{"compound": "B2 CoGa", "space_group": "Pm-3m, cubic", "system": "+2% uniaxial strain along [001]", "method": "PBEsol+DMFT", "calculated band gap [eV]": 0.00}
{"compound": "hexagonal La2Ni3Si", "space_group": "P-6m2, hexagonal", "method": "r2SCAN+SOC", "calculated band gap [eV]": 0.00}
{"compound": "tetragonal KLi2AsS4", "space_group": "I-42m, tetragonal", "method": "HSE06", "calculated band gap [eV]": 3.04}
{"compound": "trigonal ScGeTe3", "space_group": "P-31m, trigonal", "method": "ωB97X", "calculated band gap [eV]": 4.82}
{"compound": "trigonal SrPbCu2P2", "space_group": "P-3m1, trigonal", "system": "on the lattice of SrPbCu2As2", "method": "HSE06", "remark": "doubtful", "calculated band gap [eV]": 0.26}
{"compound": "tetragonal Ni4Al", "space_group": "I4/m, tetragonal", "method": "r2SCAN", "calculated band gap [eV]": 0.00}
{"compound": "rhombohedral Pb4Se3Te", "space_group": "R3m, rhombohedral", "method": "HSE06", "calculated band gap [eV]": 1.22}
{"compound": "orthorhombic Cs2Rb3AgO2Te", "space_group": "Pmm2, orthorhombic", "method": "HSE06", "calculated band gap [eV]": 2.29}
{"compound": "monoclinic BaPbC4N4S4", "space_group": "C2, monoclinic", "method": "HSE06", "calculated band gap [eV]": 3.88}
{"compound": "rhombohedral AcInF6", "space_group": "R-3m, rhombohedral", "system": "at 8 GPa", "method": "HSE06", "calculated band gap [eV]": 7.66}
{"compound": "rhombohedral TlBiTe2", "space_group": "R3m, rhombohedral", "method": "GLLB-SC", "calculated band gap [eV]": 1.20}
{"compound": "orthorhombic Sc2ZnSb", "space_group": "Amm2, orthorhombic", "system": "on the lattice of Y2ZnSb", "method": "HSE06", "calculated band gap [eV]": 0.00}